Simulation summary

Crystal, Symmetry, System, Functional, Result
TaC, Fm-3m, "random distribution of Mo on the Ta sublattice, defect-to-lattice-site ratio 12.0:100, corresponding to 24% of the tantalum positions", r2SCAN on PBEsol geometries, approximate Ta share of the projected DOS at the Fermi level 51 %; approximate C share of the projected DOS at the Fermi level 14 %; approximate Mo share of the projected DOS at the Fermi level 34 %
Al3Sc, Pm-3m, "random distribution of Mo on the Sc sublattice, defect-to-lattice-site ratio 5.8:100, corresponding to 23% of the scandium positions", r2SCAN on PBEsol geometries, approximate Sc share of the projected DOS at the Fermi level 40 %; approximate Al share of the projected DOS at the Fermi level 22 %; approximate Mo share of the projected DOS at the Fermi level 38 %